When Zn2InOF5 [P21] is calculated with hybrid DFT (HSE06), the calculated band gap is 3.36 eV.

We ran DFT (r2SCAN) on rhombohedral CoO<sub>6</sub>Sc<sub>3</sub> [R-3] and found that its calculated band gap is 2.18 eV.

We ran DFT (r2SCAN) on BaSrF [P4/nmm] and found that its energy of formation is -2.07 eV/atom.

We ran DFT (r2SCAN) on monoclinic Ba<sub>4</sub>Ga<sub>2</sub>H<sub>2</sub>Li<sub>2</sub>P<sub>4</sub>S<sub>2</sub>Sr [P2<sub>1</sub>/c] and found that its energy of formation is -1.22 eV/atom.

We ran DFT (r2SCAN) on orthorhombic Si<sub>4</sub>Ti<sub>5</sub> (301) [Pnma] and found that its work function is 3.91 eV.

We ran DFT (r2SCAN) on monoclinic Al<sub>3</sub>Ga<sub>3</sub>O<sub>8</sub> (11-2) [Cm] and found that its surface energy is 1.15 J/m2.

We ran hybrid DFT (HSE06) on BaRh2SnO6 [Cmcm] and found that its calculated least direct gap is 3.88 eV, its density is 6.07 g/cm³ and its energy above competing phases is -36 meV/atom.

We ran a learned potential, harmonic, on a structure that the potential relaxed and DFT didn't on orthorhombic NiSi<sub>4</sub>Ta<sub>7</sub> [Amm2] and found that its lowest optical phonon at Γ (negative if imaginary) by a learned potential is 94 cm⁻¹, its highest phonon at Γ without the LO shift by a learned potential is 455 cm⁻¹, its lowest phonon among the waves that double the cell (negative if imaginary) by a learned potential is 61 cm⁻¹, its most imaginary phonon (negative, or 0 if there is none) by a learned potential is 0 cm⁻¹, its top of the phonon spectrum by a learned potential is 455 cm⁻¹ and its mean phonon frequency by a learned potential is 214 cm⁻¹.